Simulation summary

Q: What does HISS give for the (110) surface plane of cubic LiNi2Si (#225) (9.7 Å slab)?
A: The density of states within about 0.2 eV of the Fermi energy is 0.388 states/eV per atom.

Q: What does r2SCAN give for the (010) surface plane of orthorhombic CoSn4 (#68) (23.0 Å slab) (remark: doubtful: this method may have relaxed the cell to another structure than the given one)?
A: The density of states within about 0.2 eV of the Fermi energy is 0.428 states/eV per atom.

Q: What does PBEsol give for the (10-10) surface plane of hexagonal La3CoGa3Ge2 (#189) (18.6 Å slab)?
A: The density of states within about 0.2 eV of the Fermi energy is 0.526 states/eV per atom, the max. atomic spin moment m_s is 0.000 Bohr magnetons and the spin polarization near the Fermi level is 3.48 %.

Q: What does r2SCAN+rVV10 give for the (110) surface of NaBa2RuO6 (Fm-3m) (8.7 Å film)?
A: The density of states within about 0.2 eV of the Fermi energy is 0.370 states/eV per atom, the spin polarization near the Fermi level is 99.58 % and the max. atomic spin moment m_s is 0.895 Bohr magnetons.

Q: What does HSE06 give for tetragonal FeRh4 (#139) (remark: not the ground state)?
A: The density of states within about 0.2 eV of the Fermi energy is 0.676 states/eV per atom, the spin polarization near the Fermi level is -12.55 % and the max. atomic spin moment m_s is 3.612 Bohr magnetons.

Task: estimate the HSE06 result for a (101)-cut slab of IrAuSn4 (t_film ≈ 11 Å, surface ∥ parent {111}_cubic, outermost Sn → Ge).
Answer: density of states within about 0.2 eV of the Fermi energy 0.323 states/eV per atom

Task: estimate the r2SCAN result for the (100) surface plane of tetragonal Fe4Pd4Ni5 (#87) (9.4 Å slab).
Answer: density of states within about 0.2 eV of the Fermi energy 0.668 states/eV per atom, spin polarization near the Fermi level -64.37 % and max. atomic spin moment m_s 3.346 Bohr magnetons

Task: estimate the r2SCAN result for tetragonal BaCaSb (#129).
Answer: density of states within about 0.2 eV of the Fermi energy 1.540 states/eV per atom

Task: estimate the PBEsol+SOC result for the (001) surface plane of orthorhombic UWC2 (#62) (5.5 Å slab).
Answer: density of states within about 0.2 eV of the Fermi energy 1.484 states/eV per atom

Q: What does HSE06 give for a (110) film of PdAu8 (about 12 Å thick ({100} on the underlying cubic axes), with Li for the outermost Au)?
A: The density of states within about 0.2 eV of the Fermi energy is 0.245 states/eV per atom.

Task: estimate the PBEsol result for the (111) surface plane of cubic UGe3 (#221) (7.2 Å slab).
Answer: density of states within about 0.2 eV of the Fermi energy 1.451 states/eV per atom

Task: estimate the rev-vdW-DF2 result for the (110) surface plane of cubic ScTiIrNi (#216) (10.9 Å slab).
Answer: density of states within about 0.2 eV of the Fermi energy 0.833 states/eV per atom

Q: What does r2SCAN give for the (010) surface plane of orthorhombic MnFe7 (#65) (3.9 Å slab)?
A: The density of states within about 0.2 eV of the Fermi energy is 1.041 states/eV per atom, the spin polarization near the Fermi level is -69.96 % and the max. atomic spin moment m_s is 3.992 Bohr magnetons.

Q: What does LDA give for a (100) film of Zr3Ga3Al (about 10 Å thick (on the ordered crystal's own axes))?
A: The density of states within about 0.2 eV of the Fermi energy is 0.474 states/eV per atom.

Task: estimate the r2SCAN result for the (11-20) surface plane of rhombohedral CoNi2Zn (#166) (7.5 Å slab).
Answer: density of states within about 0.2 eV of the Fermi energy 0.813 states/eV per atom, spin polarization near the Fermi level -64.76 % and max. atomic spin moment m_s 2.093 Bohr magnetons

Task: estimate the HSE06 result for the (110) surface of Ti2Ru5Al3 (P2/m) (5.5 Å film).
Answer: density of states within about 0.2 eV of the Fermi energy 0.328 states/eV per atom

Q: What does rVV10 give for an ultrathin sheet of monoclinic Zr2VS4Te2 (#8) (2 monolayers)?
A: The density of states within about 0.2 eV of the Fermi energy is 0.477 states/eV per atom, the spin polarization near the Fermi level is 78.95 % and the max. atomic spin moment m_s is 1.216 Bohr magnetons.

Task: estimate the r2SCAN result for the (010) surface plane of monoclinic AgCu3Au4Sn4 (#12) (6.5 Å slab) (remark: doubtful: the k-mesh, or the interpolation on it, may be too coarse).
Answer: density of states within about 0.2 eV of the Fermi energy 0.279 states/eV per atom

Q: What does r2SCAN give for the (010) surface of Au3Sb2 (Ibam) (22.7 Å film)?
A: The density of states within about 0.2 eV of the Fermi energy is 0.420 states/eV per atom.

Task: estimate the r2SCAN result for the (110) surface plane of tetragonal Sc5RuAl4 (#123) (4.7 Å slab).
Answer: density of states within about 0.2 eV of the Fermi energy 0.758 states/eV per atom

Q: What does HSEsol give for CoCu2 (P-6m2)?
A: The density of states within about 0.2 eV of the Fermi energy is 0.275 states/eV per atom, the spin polarization near the Fermi level is -13.57 % and the max. atomic spin moment m_s is 2.087 Bohr magnetons.

Q: What does HISS give for the (10-11) surface plane of rhombohedral Sc2Hf2Zr (#166) (8.2 Å slab)?
A: The density of states within about 0.2 eV of the Fermi energy is 0.996 states/eV per atom.

Task: estimate the PBEsol+SOC result for the (010) surface plane of orthorhombic CoNiB (#43) (4.6 Å slab).
Answer: density of states within about 0.2 eV of the Fermi energy 0.917 states/eV per atom, max. atomic spin moment m_s 0.714 Bohr magnetons and maximum absolute local orbital moment 0.038 Bohr magnetons

Q: What does PBEsol+SOC give for the (110) surface plane of cubic Sc2RuCo (#225) (4.4 Å slab)?
A: The density of states within about 0.2 eV of the Fermi energy is 1.506 states/eV per atom, the max. atomic spin moment m_s is 0.784 Bohr magnetons and the maximum absolute local orbital moment is 0.112 Bohr magnetons.